{"compound": "fluorite CaF2", "system": "P dopant on a Ca site", "method": "HSE06 hybrid DFT", "remark": "this charge state isn't settled", "off-centre displacement of the P atom at charge +1 [Å]": 0.02, "off-centre displacement of the P atom at charge 0 [Å]": 0.18}
{"compound": "wurtzite GaN", "system": "Cd dopant on a Ga site adjacent to a Zn dopant on a Ga site, net spin 1 μB at charge -1 and 0 μB at charge -2, in a metastable form at charge -2", "method": "DD-r2SCAN", "remark": "the pair isn't bound at some charges; such values missed their lab check", "emission linewidth at 0 K for electron capture by the -1 charge state [eV]": 0.39, "0 K emission peak width (FWHM) for capture of a VBM hole by the -2 charge state [eV]": 0.34}
{"compound": "adsorbate-free Rh(111)", "system": "Si atom (in a molecule with no bond to the surface; bonded to 3 H and N) of intact adsorbed SiH3(NiPr2), coverage 1.01 per nm²", "method": "r2SCAN ΔSCF on r2SCAN+rVV10 geometries", "remark": "not checked against measurements; at best metastable, as a reacted form is lower; the hole is probably overscreened in this small cell; a charge-transfer final state, so the main line may lie higher", "ΔBE(Si 2p3/2) vs. Si bonded to 3 H and N in SiH3(NiPr2)(g) (adsorbate-free surface work function added) [eV]": -0.21, "final-state (screening) part of the Si 2p3/2 shift (relative to Si bonded to 3 H and N in gaseous SiH3(NiPr2), after adding the adsorbate-free surface's work function) [eV]": -1.02}
{"compound": "a-In–Ga–Zn–O with cation ratio In:Ga:Zn = 1:3:6", "system": "Zn atom (bonded to 5 O; to 4 O without the defect; 2.45 Å from the defect) at interstitial H (charge -1; as a hydroxyl; nearest metals Zn at 2.5 Å, Ga at 2.5 Å, Zn at 2.5 Å, Ga at 2.7 Å and Zn at 3.0 Å)", "method": "HSE06 on r2SCAN geometries", "remark": "such values missed their lab check; a learned potential made the glass; metals trap two of the electrons, and in HSE06 such forms are almost never as stable as charge +1; includes a lasting rearrangement of the glass", "C_Q(⁶⁷Zn) [MHz]": 21.6}
{"compound": "Ta4N5", "space_group": "I4/m", "system": "Ge on Ta's site", "method": "r2SCAN meta-GGA", "remark": "not checked against measurements", "dissolution energy of Ge with elemental bulk Ge and Ta as reference states [eV]": 4.64}
{"compound": "a-Ga2O3", "system": "Ga atom (neighbours O at 1.91, 1.91, 1.95, 1.96, 1.98 and 2.29 Å; nearest metal Ga at 2.88 Å; 2.48 Å from the defect) at interstitial H (charge +1; as a hydroxyl; nearest metals Ga at 2.4 Å, Ga at 2.5 Å, Ga at 2.5 Å, Ga at 2.6 Å and Ga at 3.0 Å)", "method": "r2SCAN ΔSCF", "remark": "not checked against measurements; a learned potential made the glass; without the cell's charged background, about 0.2 eV higher per unit of positive charge", "XPS chemical shift ΔEb of the Ga 2p level relative to its mean in the defect-free film [eV]": -0.21}
{"compound": "wurtzite AlN", "space_group": "P63mc", "system": "S on N's site next to a vacancy of Al, charge 0, spin 1, about Cs symmetry, nucleus: S with 3 Al at 2.25 Å, part of the defect, 2.98 Å from the atom with the most spin", "method": "HSE06 hybrid DFT", "³³S NQCC [MHz]": 2.79, "quadrupolar asymmetry parameter ηQ": 0.61, "N↑ − N↓ in the atom's Voronoi cell [electrons]": 0.086, "site-projected net spin of s character (PAW sphere) [electrons]": 0.011, "p-orbital spin population in the atom's PAW sphere [electrons]": 0.054, "d-orbital spin population in the atom's PAW sphere [electrons]": 0.003}
{"compound": "low quartz (SiO2)", "system": "B dopant on a Si site adjacent to K at an interstitial site, charge 0, atom: K with 7 O at 2.41 to 3.12 Å, 1 B at 2.81 Å and 2 Si at 2.95 to 2.99 Å, part of the defect", "method": "HSE06 ΔSCF on r2SCAN geometries", "remark": "such values missed their lab check, which had only other elements", "K 2p core-level shift with respect to the potassium interstitial in the +1 charge state [eV]": -1.31}
{"compound": "non-crystalline In-Ga oxide of metal composition In:Ga = 2:1", "system": "O atom (bonded to 2 In and 1 Ga; 1.64 Å from the defect) at interstitial H (charge +1; as a hydroxyl; nearest metals Ga at 2.3 Å, In at 2.4 Å, Ga at 2.6 Å, In at 3.0 Å and In at 3.4 Å)", "method": "r2SCAN meta-GGA", "remark": "such values missed their lab check; a learned potential made the glass; the sign means little, as η is near 1", "¹⁷O NMR quadrupolar coupling parameter C_Q [MHz]": 2.40, "ηQ": 0.98}
{"compound": "exit-channel complex of the protolysis TiHBr3(g) + H2(g) → TiH2Br2(g) + HBr(g)", "system": "singlet", "method": "PBE0-D3(BJ)//ωB97X-D3(BJ)", "remark": "not checked against measurements", "H(298 K) − ΣH(free reactants, 298 K) [kJ mol⁻¹]": 158.0}
{"compound": "fluorinated anatase TiO2(101) with terminal F at 5.2 per nm² and bridging F at 5.2 per nm²", "system": "etch step *TiF + *O + HF(g) + H2O(g) → *TiF-F + *O-H + H2O(g), where F is shared with Ti (HF splitting its H-F bond over TiF and O, with H2O as the proton's relay), at a site with one Ti that starts bonded to O at 1.86, O at 1.93, O at 1.93, O at 1.96, O at 2.00 and F at 1.98 Å, 1.16 nm² cell", "method": "r2SCAN+rVV10", "remark": "the saddle covers only a later part of the step", "Ti-F distance at the transition state (a bond that the reaction forms) [Å]": 2.05, "O-H bond length at the saddle point, shorter of two new bonds [Å]": 0.97, "transition-state O-H distance, longer of the two bonds made [Å]": 1.15, "fluorine–hydrogen separation in the transition state for the bond that breaks [Å]": 2.73, "oxygen–hydrogen separation in the transition state for the bond that breaks [Å]": 1.30}
{"compound": "5-atom Bi nucleus on an Ag(111) substrate", "system": "unreacted with the surface", "method": "GGA-PBEsol", "remark": "the same calculation in r2SCAN+rVV10 missed its lab check", "energy of the heaped or upright form relative to the flat-lying form [eV]": 0.86}